## Bi3GaS6(130) slab (Cmc2_1)
the study of adsorption in HSE06 (starting from r²SCAN+rVV10's structures) results
adsorption energy of CO by HSE06: -0.13 eV